1. Y2Ag3Zn (Pmm2): r²SCAN elastic modulus c44 21.4 GPa, elastic modulus c55 16.5 GPa, elastic modulus c66 18.9 GPa
2. MgZrSb (I4/mmm): r²SCAN wavelength of the reflectance dip 610 nm, reflectivity at the bottom of the spectral dip 32 %
3. cubic Sm3RbF10 (No. 225): r²SCAN average net Bader charge per Rb atom 0.92 e, average net Bader charge per Sm atom 2.40 e, average net Bader charge per F atom -0.81 e
4. ZnInAl (Pm): r²SCAN unscreened free-electron (Drude) plasma energy 6.97 eV, smallest principal Drude plasma energy ħω_p 5.97 eV, lowest-energy plasmon 12.33 eV, plasmonic FOM (−Re ε/Im ε) at 633 nm 0.75, solar absorptivity of the opaque material 21 %, luminous transmittance of a 10 nm thick film 10 %